Computed values

Q: What does HSE06 ΔSCF on r2SCAN geometries give for the nearest metal to an H on metal at an O vacancy holding one H (charge -1; with two electrons trapped on metals) in amorphous indium gallium oxide with an atomic In:Ga ratio of 3:1 (remark: not checked against measurements; a learned potential made the glass; most sites may ionize in a larger cell; some sites aren't minima in HSE06; some sites include a lasting rearrangement of the glass; most sites are probably less stable than at charge +1)?
A: The Ga 2p binding energy shift scatter (1σ, 7 sites where the selected atom is Ga) is 0.14 eV.